First-principles data

Task: estimate the scalar-relativistic LDA result for an isolated neutral Zr–Tc atom pair (lowest-energy state found, separate α and β spatial orbitals) (remark: unlike r2SCAN's).
Answer: number of unpaired electrons (nα − nβ) at r = 0.4 Å 3

Q: What does HISS give for H interstitial in 10:1:1 (In:Ga:Zn) amorphous In-Ga-Zn oxide (simulation cell of 177 atoms, sample ID 2, Fermi level at the conduction band bottom, energies vs. ½H₂) (remark: a learned potential made the glass; the activation energy is too high, to judge by measurements)?
A: The ΔEf(min) + ΔEm(long-range) for charge state +1 is 0.27 eV.

Q: What does r2SCAN+rVV10 give for Si substituting for Sc at the coincidence interface of Al3Sc(111) with two sheets of graphene (one solute per 0.87 nm² of interface, 3:16 surface-cell match, rotation angle 30°, graphene under 1.8% and 1.8% in-plane strain) (remark: not checked against measurements; an idealized interface, with no sites tried inside the graphene)?
A: The substitutional-solute segregation energy to the Al₃Sc fracture surface from bulk Al₃Sc (negative for favorable segregation) is -1.56 eV.

Task: estimate the DFT (r2SCAN) result for Cu replacing Si at the Σ5 (310) symmetric tilt boundary about [001] in fluorite-structured CoSi₂ (X_Si substitutional at the GB, distance to GB plane 1.1 Å, one X atom per 0.89 nm²) (remark: not checked against measurements).
Answer: E_seg relative to a substitutional site in bulk CoSi₂ (negative if bound) -0.60 eV

Task: estimate the HSE06-D3(BJ)//r2SCAN+rVV10 result for the reaction H* + H* → H2(g) (recombinative desorption) at two bonded surface atoms (Ge-H and Ge-H) on H/Ge(110) (surface cell area 1.36 nm²) (remark: r2SCAN+rVV10 missed its lab check on barriers).
Answer: Ea 2.52 eV and Ea,rev (from adsorbed products) 1.19 eV

Task: estimate the DFT-PBEsol result for the band of the bend of OH bonded to three Zn (the lower in wavenumber of 2 such; one mode per cell) at the reacting site before the step O-H* + MoO2Cl2 → O-MoO2Cl* + HCl on hydroxylated (0001) surface of wurtzite ZnO with 5.6 bridging OH groups per nm² (1.1 nm² supercell) (remark: not checked against measurements; the slab has an unscreened polarization field; less sure, as it couples to atoms that were held; rough, from few k-points).
Answer: IIR per cell (in-plane, x + y) 400 km/mol

Task: estimate the LAK on r2SCAN geometries result for an In atom (neighbours O at 2.10, 2.11, 2.13 and 2.14 Å; nearest metal In at 3.12 Å; 2.18 Å from the defect) with the most spin in its sphere at an O vacancy (charge +1; the missing O was bonded to 2 In, 1 Ga and 1 Zn; nearest metals Ga at 1.9 Å, Zn at 2.0 Å, In at 2.2 Å, In at 2.3 Å and In at 3.7 Å) in amorphous InGaZnO4 (cooled at 270 K/ps) (remark: a learned potential made the glass; it may ionize in a larger cell; this form is never the stable one in HSE06).
Answer: site-projected s spin magnetisation (PAW sphere) 0.048 electrons, np↑ − np↓ within the atomic PAW sphere 0.021 electrons and l = 2 spin population in the atom's PAW augmentation sphere 0.004 electrons

Q: What does r2SCAN+rVV10 give for Y-doped layered hexagonal Al₀.₇₅Sc₀.₂₅N (12.5% of cation sites, layers held flat) (cell and ions relaxed to zero stress, single Al₃₀Sc₁₂Y₆N₄₈ SQS cell)?
A: The effective coordination number of nitrogen is 4.3 and the mean N bond length is 2.032 Å.

Q: What does LAK with a full core hole on r2SCAN geometries give for an O atom (neighbours Ga at 1.94 Å (which has 5 O), Ga at 1.97 Å (4 O), Ga at 2.03 Å (6 O), Ga at 2.06 Å (5 O)) in Ga₂O₃ in the amorphous state (no defects, quench #2, broadening = 1 eV, energy calibrated to expt. ZnO peak) (remark: not checked against measurements; a learned potential made the glass)?
A: The O K-edge absorption cross section at the 1st of 2 peaks is 1.47 Mb and the O K-edge absorption cross section at the 2nd of 2 peaks is 0.75 Mb.

Task: estimate the harmonic transition-state theory on optB88-vdW//rev-vdW-DF2 result for the reaction Rh(acac)(CO)2* → Rh(acac)(CO)* + CO* on Rh(111) precovered with 10.2 O per nm² (1.57 nm² cell, acac: acetylacetonate) (remark: the same calculation in rev-vdW-DF2 missed its lab check on clean surfaces' barriers; DFT didn't follow the whole path; may be too fast, as any rise to the separated fragments isn't counted).
Answer: log10 k_fwd (s⁻¹) at 200 °C 8.0, log10 k_fwd (s⁻¹) at 300 °C 8.8 and log10 k_fwd (s⁻¹) at 400 °C 9.4

Q: What does DFT (r2SCAN) give for an O atom (bonded to 2 In and 2 Zn; 2.50 Å from the defect) at interstitial H (charge -1; as H on metal; nearest metals Zn at 1.7 Å, In at 2.1 Å, Zn at 2.3 Å, Ga at 2.6 Å and In at 3.2 Å) in In-Ga-Zn oxide (amorphous, 1:1:2 metal atomic ratio) (remark: not checked against measurements; a learned potential made the glass; usually not the lowest form at this charge; without the cell's charged background, about 0.2 eV higher per unit of positive charge; with the core hole its sign may differ)?
A: The initial-state chemical shift of the O 1s binding energy from its mean in the defect-free film is -0.16 eV and the initial-state chemical shift of the O 1s XPS binding energy from the same atom's defect-free value is -0.35 eV.

Task: estimate the ωB97M-V//PBE0-D3(BJ) result for the gas-phase reaction TeH(nPr) → TeH2 + propene (remark: not checked against measurements; spin-contaminated).
Answer: enthalpy of activation at 298 K (one step) 216.8 kJ mol⁻¹, one-step Gibbs energy of the transition state relative to the reactants at 298 K and 1 bar 209 kJ mol⁻¹, one-step Gibbs energy of the transition state relative to the reactants at 500 K and 1 bar 204 kJ mol⁻¹ and one-step Gibbs energy of the transition state relative to the reactants at 700 K and 1 bar 200 kJ mol⁻¹

Q: What does r2SCAN+rVV10 give for polar orthorhombic (Pca21) Hf₀.₅Zr₀.₅O₂ with Ge on 6.25% of the cation sites ((111) film, +1% biaxial strain, Hf₁₅Zr₁₅Ge₂O₆₄ SQS cell, homogeneous polarization switching with polar and spacer layers interchanged) (remark: another path to the same state is lower)?
A: The transition-state cell volume normalized per cation site is 35.10 Å3 and the calculated band-gap energy (at the transition state) is 4.66 eV.

Q: What does RPBE on r2SCAN geometries give for a single interstitial Al atom in a-TiSi (optimized from starting points in the largest free-volume pockets, avg. over sites) (remark: the same calculation in r2SCAN missed its lab check; a learned potential made the glass; other atoms move most in some hops; some hops don't start from their lowest state; single hops understate the barrier to diffusion)?
A: The minimum migration energy for one hop is 0.93 eV and the solution energy at the transition state of the lowest-barrier hop (bulk Al reference) is 1.47 eV.

Q: What does PBE0-D3(BJ) on r2SCAN+rVV10 geometries give for one CO molecule in amorphous SiO₂ with one OH group per six Si atoms (Si₃₆O₇₅H₆ model) (guest in the most stable position of one cell, its centre 3.17 Å from the nearest atom of the empty glass, nearest guest–host pair C–O at 3.15 Å) (remark: not checked against measurements; the glass is a bond-switching model)?
A: The gas insertion energy E_ins (w.r.t. the free gas, negative for binding) is -0.33 eV.

Task: estimate the rev-vdW-DF2 result for the reaction Zr(CH3)(Cp)* → Zr(CH3)* + (Cp)* on Si-terminated ZrSi2(021) (axes c < a < b) (remark: this method puts whole depositions too far uphill).
Answer: ΔEr (each adsorbed species calculated separately) 1.24 eV